Crystal & Space group & Method & Result \\
\hline
CdI2-type MnI$_2$ & - & r²SCAN+U & degree of spin polarisation of a current flowing in the best direction 0.0 %; maximal altermagnetic spin-splitting energy 0.00 eV; mean altermagnetic band splitting 0.000 eV \\
Cu1 F4 Na2 & P2$_1$/c & r2SCAN meta-GGA & degree of spin polarisation of a current flowing in the best direction 0.0 %; maximal altermagnetic spin-splitting energy 0.00 eV; mean altermagnetic band splitting 0.000 eV; energy of the lowest non-altermagnetic order relative to the lowest altermagnetic order 0.0 meV per magnetic atom \\
C2 Fe1 Sc1 & P4/nmm & r2SCAN meta-GGA & degree of spin polarisation of a current flowing in the best direction 0.0 %; maximal altermagnetic spin-splitting energy 0.00 eV; mean altermagnetic band splitting 0.000 eV \\
Br3 Tl1 V1 & P6$_3$/mmc & r²SCAN+U+rVV10 & degree of spin polarisation of a current flowing in the best direction 0.0 %; maximal altermagnetic spin-splitting energy 0.00 eV; mean altermagnetic band splitting 0.000 eV; energy of the lowest non-altermagnetic order relative to the lowest altermagnetic order -1.1 meV per magnetic atom \\
Ag1 Cl5 Hg1 Mn1 & Cc & r²SCAN+rVV10 & degree of spin polarisation of a current flowing in the best direction 0.0 %; maximal altermagnetic spin-splitting energy 0.00 eV; mean altermagnetic band splitting 0.000 eV; energy of the lowest non-altermagnetic order relative to the lowest altermagnetic order -0.4 meV per magnetic atom \\
Fe2IrO6 & P42/mnm & r2SCAN meta-GGA & degree of spin polarisation of a current flowing in the best direction 21 %; maximal altermagnetic spin-splitting energy 0.75 eV; mean altermagnetic band splitting 0.079 eV; energy of the lowest non-altermagnetic order relative to the lowest altermagnetic order 1.7 meV per magnetic atom \\
RbMnBr3 & P63/mmc & r2SCAN meta-GGA & degree of spin polarisation of a current flowing in the best direction 0.0 %; maximal altermagnetic spin-splitting energy 0.00 eV; mean altermagnetic band splitting 0.000 eV; energy of the lowest non-altermagnetic order relative to the lowest altermagnetic order -0.6 meV per magnetic atom \\
pyrochlore FeF$_3$ & - & r²SCAN+U & degree of spin polarisation of a current flowing in the best direction 0.0 %; maximal altermagnetic spin-splitting energy 0.00 eV; mean altermagnetic band splitting 0.000 eV; energy of the lowest non-altermagnetic order relative to the lowest altermagnetic order 0.0 meV per magnetic atom \\
CsNiBr3 & P63/mmc & r²SCAN+U+rVV10 & degree of spin polarisation of a current flowing in the best direction 0.0 %; maximal altermagnetic spin-splitting energy 0.00 eV; mean altermagnetic band splitting 0.000 eV; energy of the lowest non-altermagnetic order relative to the lowest altermagnetic order -1.3 meV per magnetic atom \\
eriochalcite (CuCl$_2$·2H$_2$O) & - & r²SCAN+rVV10 & degree of spin polarisation of a current flowing in the best direction 0.0 %; maximal altermagnetic spin-splitting energy 0.00 eV; mean altermagnetic band splitting 0.000 eV; energy of the lowest non-altermagnetic order relative to the lowest altermagnetic order -2.9 meV per magnetic atom \\
KCuMnF6 & P2/m & r2SCAN meta-GGA & degree of spin polarisation of a current flowing in the best direction 0.0 %; maximal altermagnetic spin-splitting energy 0.00 eV; mean altermagnetic band splitting 0.000 eV \\
F2 K1 Mn1 O1 & I4/mcm & r2SCAN meta-GGA & degree of spin polarisation of a current flowing in the best direction 0.0 %; maximal altermagnetic spin-splitting energy 0.00 eV; mean altermagnetic band splitting 0.000 eV; energy of the lowest non-altermagnetic order relative to the lowest altermagnetic order -32.9 meV per magnetic atom \\
Ba2 H6 V1 & Fm$\bar{3}$m & r2SCAN meta-GGA & degree of spin polarisation of a current flowing in the best direction 0.0 %; maximal altermagnetic spin-splitting energy 0.00 eV; mean altermagnetic band splitting 0.000 eV \\
Co1 Na2 O4 Ti1 & Imma & r2SCAN meta-GGA & degree of spin polarisation of a current flowing in the best direction 0.0 %; maximal altermagnetic spin-splitting energy 0.00 eV; mean altermagnetic band splitting 0.000 eV; energy of the lowest non-altermagnetic order relative to the lowest altermagnetic order -2.2 meV per magnetic atom \\
Fe1 O4 Rb2 & Pnma & r²SCAN+U & degree of spin polarisation of a current flowing in the best direction 0.0 %; maximal altermagnetic spin-splitting energy 0.00 eV; mean altermagnetic band splitting 0.000 eV; energy of the lowest non-altermagnetic order relative to the lowest altermagnetic order -0.7 meV per magnetic atom \\
Co1 Mn1 O4 & I4$_1$md & r2SCAN meta-GGA & degree of spin polarisation of a current flowing in the best direction 0.0 %; maximal altermagnetic spin-splitting energy 0.00 eV; mean altermagnetic band splitting 0.000 eV; energy of the lowest non-altermagnetic order relative to the lowest altermagnetic order -6.6 meV per magnetic atom \\